Calculated properties

crystal; case; theory; silicon–silicon separation along the bond to the leaving group [Å]; imaginary frequency (absolute value) [cm⁻¹]; forming Si–O bond distance [Å]; forming bond–leaving group bond angle [°]
third transition state in the aqueous cleavage of the Si-Si bond of SiH(NH2)2-SiH3 (a cluster model of silicon-rich nitride) by water; "3 further explicit waters, in pure water, associative path; at this point: Si-O forms"; B3LYP-D4/C-PCM; 2.345; 133; 2.513; 75